With r2SCAN molecular dynamics, we obtain for one impact of a neutral 25 eV Ar atom on clean Si(100) surface with the p(2×2) buckled-dimer reconstruction (incident along the normal, on a line that passes 1.31 Å from Si 0.7 Å below the top and 0.90 Å from Si 1.4 Å below the top, slab at 0 K, depths below the host's highest atom, negative above it) (remark: one trajectory, not a mean) an E_kin of the slab at 37.3 fs of 12.48 eV, an E_kin of the slab at 63.4 fs of 11.66 eV, an E_kin of the slab at 135 fs of 6.35 eV, an E_kin of the slab at 219 fs of 8.57 eV, an E_kin of the slab at 303 fs of 8.46 eV and an E_kin of the slab at 351 fs of 6.43 eV.